DFT results

Formula, Symmetry, Case, Theory, Result
cubic PdNiInSn, F-43m, -, mBEEF, density of states within about 0.2 eV of the Fermi level 0.283 states/eV per atom; mean Fermi velocity 9.271 10⁵ m/s
MgHfNi4, F-43m, -, LAK, density of states within about 0.2 eV of the Fermi level 0.726 states/eV per atom
Li2AuSi, F-43m, on the lattice of Li2AuGe, BEEF-vdW, "density of states within about 0.2 eV of the Fermi level 0.285 states/eV per atom; mean Fermi velocity 8.996 10⁵ m/s; Drude plasma energy (mean over directions) 6.411 eV; resistivity times mean free path, ρλ (mean over directions) 11.33 10⁻¹⁶ Ω m²"
tetragonal Nb₃Au₂, I4/mmm, (001)-plane biaxial strain: +1.2%, PBEsol, "density of states within about 0.2 eV of the Fermi level 0.666 states/eV per atom; energy relative to the unstrained cell 4.529 meV/atom; mean in-plane stress, positive in tension 3.475 GPa"